DFT results

NiMn in R-3m
functional: RPBE
remark: doubtful
density of states within about 0.2 eV of the Fermi level: 1.666 states/eV per atom
mean Fermi velocity: 2.798 10⁵ m/s

WMoO4 in Cmmm, (010) surface, 10.5 Å film
functional: GGA-PBEsol
density of states within about 0.2 eV of the Fermi level: 0.370 states/eV per atom

rock-salt LaSb(110) surface in Fm-3m, 11.4 Å slab
functional: GGA-PBE
density of states within about 0.2 eV of the Fermi level: 0.387 states/eV per atom

VNbSe4(001) surface in P21/c, 8.6 Å slab
functional: r2SCAN meta-GGA
density of states within about 0.2 eV of the Fermi level: 0.394 states/eV per atom
spin polarisation near the Fermi level: 23.28 %
largest spin moment on one atom: 1.549 μB

ordered Si1.5Ge0.5C in I-4m2
functional: GGA-PBEsol
density of states within about 0.2 eV of the Fermi level: 0.200 states/eV per atom

orthorhombic NiGe(100) surface in Pnma, 5.3 Å slab
functional: GGA-PBEsol
remark: doubtful
density of states within about 0.2 eV of the Fermi level: 0.662 states/eV per atom

ordered Ta0.5Nb0.5S2 in Cm
functional: PBE+D3(BJ)
density of states within about 0.2 eV of the Fermi level: 0.753 states/eV per atom

WGe2(001) surface in I4/mmm, 8.2 Å slab
functional: GGA-PBE
density of states within about 0.2 eV of the Fermi level: 0.678 states/eV per atom

RuCu2Al6(10-10) surface in P-3m1, 7.1 Å slab
functional: GGA-PBE
density of states within about 0.2 eV of the Fermi level: 0.476 states/eV per atom

WRuO4 in Cmmm
functional: GGA-PBE
density of states within about 0.2 eV of the Fermi level: 0.481 states/eV per atom
shear modulus (Hill average): 105.7 GPa
Young's modulus (Hill average): 278.8 GPa

MgAu, (110) thin film, roughly 9 Å in thickness, outermost Mg sites occupied by Zn
functional: GGA-PBE
density of states within about 0.2 eV of the Fermi level: 0.358 states/eV per atom

Si2CGe(11-20) surface in R3m, 10.1 Å slab
functional: DFT-LDA
density of states within about 0.2 eV of the Fermi level: 0.297 states/eV per atom

Nb3Mo4 in C2/m
functional: GGA-PBEsol
density of states within about 0.2 eV of the Fermi level: 0.539 states/eV per atom

YVRu2 in P4/mmm
functional: GGA-PBE
density of states within about 0.2 eV of the Fermi level: 0.752 states/eV per atom
mean Fermi velocity: 2.766 10⁵ m/s

TiSnS4 in P2/m
functional: PBE+D3(BJ)
density of states within about 0.2 eV of the Fermi level: 0.159 states/eV per atom

bcc Fe(001) surface, 12.6 Å slab
functional: GGA-PBEsol
density of states within about 0.2 eV of the Fermi level: 1.186 states/eV per atom
spin polarisation near the Fermi level: -2.10 %
largest spin moment on one atom: 2.868 μB

Sn2Ge2H, 2D sheet
functional: GGA-PBEsol
density of states within about 0.2 eV of the Fermi level: 0.026 states/eV per atom

CaGa2C2(110) surface in P2/m, 7.7 Å slab
functional: r2SCAN+rVV10
remark: doubtful
density of states within about 0.2 eV of the Fermi level: 0.241 states/eV per atom

β-MnB(001) surface, 8.2 Å slab
functional: DFT-LDA
density of states within about 0.2 eV of the Fermi level: 0.749 states/eV per atom
spin polarisation near the Fermi level: 31.57 %
largest spin moment on one atom: 2.377 μB

Ag
functional: revPBE
density of states within about 0.2 eV of the Fermi level: 0.281 states/eV per atom
mean Fermi velocity: 13.79 10⁵ m/s

Rh, (0001) film, about 11 Å thick, with Ru for the outermost Rh
functional: GGA-PBE
density of states within about 0.2 eV of the Fermi level: 1.532 states/eV per atom

ordered Hf0.5Ti1.5N(010) surface in Amm2, 7.0 Å slab
functional: GGA-PBEsol
density of states within about 0.2 eV of the Fermi level: 0.838 states/eV per atom

CoAg2Cu(110) surface in P4mm, 5.8 Å slab
functional: GGA-PBE
density of states within about 0.2 eV of the Fermi level: 0.728 states/eV per atom
spin polarisation near the Fermi level: -52.78 %
largest spin moment on one atom: 1.724 μB

CaLaCd2 in Fm-3m, (110) surface, 5.4 Å film
functional: PBE+D4
density of states within about 0.2 eV of the Fermi level: 0.698 states/eV per atom